compound, space group, system, theory, WF [eV]
(112̄8)-oriented Er₂NiRhAs₂ surface, "P6̄m2, no. 187", no spin, r2SCAN+rVV10, 3.99
(101̄4)-oriented Tl₂Se₃ surface, "R3̄m, no. 166", -, r2SCAN+rVV10, 4.62
(0001)-oriented Ag₅Al₂O₄ surface, "P3̄m1, no. 164", -, r2SCAN meta-GGA, 4.44
(112)-oriented W₂B surface, "I4/mcm, no. 140", -, r2SCAN meta-GGA, 4.20
(101̄0)-oriented Zr₆CO₂ surface, "P3̄1m, no. 162", -, r2SCAN meta-GGA, 3.08
Ba3AgRu2O9, P63/mmc, (0001) surface, r2SCAN meta-GGA, 3.92
(001)-oriented Ti₂Ru₃Ga₂ surface, "I4/mmm, no. 139", -, r2SCAN meta-GGA, 3.60
(011̄4)-oriented Y₃Cd₂Ga₄Ge₂ surface, "P3̄m1, no. 164", -, r2SCAN meta-GGA, 3.89
(107)-oriented Ta₂NbRe₂ surface, "I4/mmm, no. 139", -, r2SCAN meta-GGA, 4.41
Ni2IrGa3, P-3m1, "(10-12) surface, no spin", r2SCAN meta-GGA, 4.85
(112̄0)-oriented Ni₂CuGe₃ surface, "P6₃/mcm, no. 193", -, r2SCAN meta-GGA, 4.63
(201)-oriented Sc₂HfNbC₂N₂ surface, "Cmmm, no. 65", -, r2SCAN meta-GGA, 3.27
(112̄0)-oriented WMo₂Fe₃Ge₃ surface, "P3m1, no. 156", no spin, r2SCAN meta-GGA, 4.55
ScGeO, P4/nmm, (102) surface, r2SCAN meta-GGA, 3.88
La3Tm2Ru2, C2/c, (100) surface, r2SCAN meta-GGA, 2.72
Nb5Co, Cmmm, "(100) surface, no spin", r2SCAN meta-GGA, 4.45